DFT results

When Se substituting for O (SeO) in m-hafnium oxide (4-fold Hf-coordinated O site, mean distance 2.20 Å, total magnetic moment 0 μB for q = +4 and 1 μB for q = +3, metastable configuration for q = +3) is calculated with HISS (remark: it has rearranged away from the named sites; one charge is never the lowest (negative U); an unsure charge correction), the configuration coordinate displacement ΔQ for the +4/+3 transition is 4.30 amu^½ Å and the max. atomic displacement, +4/+3 is 0.35 angstrom.
We ran DFT (r2SCAN) on Bi substituting for Si (BiSi) in beta-silicon nitride (total spin moment of 1 μB in the 0 charge state and 0 μB in the -1 charge state, with a metastable structure in the 0 charge state) (remark: it has rearranged away from the named sites; one charge is never the lowest (negative U)) and found that its configuration coordinate displacement ΔQ for the 0/-1 transition is 1.11 amu^½ Å and its max. atomic displacement, 0/-1 is 0.10 angstrom.
When interstitial Re in diamond cubic Si in Fd-3m (net spin 1 μB at charge 0 and 2 μB at charge -1) is calculated with DD-r2SCAN (remark: the spin is unsure), the configuration coordinate displacement ΔQ for the 0/-1 transition is 0.45 amu^½ Å and the max. atomic displacement, 0/-1 is 0.02 angstrom.